Task: estimate the DFT-r2SCAN result for Ba<sub>2</sub>LuBiO<sub>6</sub> in R-3.
Answer: density 8.09 g/cm³, energy above competing phases -98 meV/atom and cohesive energy 5.45 eV/atom

Task: estimate the DFT-r2SCAN result for Mo3Ni3C in Fd-3m.
Answer: density 9.53 g/cm³, energy above competing phases 45 meV/atom, cohesive energy 5.54 eV/atom and states at Fermi level 1.10 per eV per atom

Q: What does r2SCAN+rVV10 give for KHoO2 in R-3m?
A: The density is 6.29 g/cm³ and the energy above competing phases is -164 meV/atom.
As measured, it has a density of 6.11 g/cm³ (α-NaFeO2 type, powder, directly measured, not X-ray density).

Q: What does DFT-r2SCAN give for La<sub>2</sub>ZnGe<sub>3</sub> in Imm2?
A: The density is 6.65 g/cm³, the energy above competing phases is -6 meV/atom, the cohesive energy is 4.30 eV/atom and the states at Fermi level is 0.25 per eV per atom.

Task: estimate the DFT-r2SCAN result for PrCu2Al in Cmcm, #63.
Answer: density 6.35 g/cm³, energy above competing phases 72 meV/atom and states at Fermi level 0.78 per eV per atom

Task: estimate the r2SCAN+rVV10 result for Cd2SiS4 in I-42m.
Answer: density 3.73 g/cm³, energy above competing phases 7 meV/atom and cohesive energy 3.61 eV/atom

Task: estimate the DFT-r2SCAN result for NiNb<sub>3</sub>Se<sub>6</sub> in P6<sub>3</sub>22.
Answer: density 6.77 g/cm³, energy above competing phases 6 meV/atom, cohesive energy 4.83 eV/atom and states at Fermi level 0.34 per eV per atom

Q: What does DFT-r2SCAN give for Hf5Sn2N3 in R-3m?
A: The density is 12.53 g/cm³, the energy above competing phases is 60 meV/atom, the cohesive energy is 6.52 eV/atom and the states at Fermi level is 0.29 per eV per atom.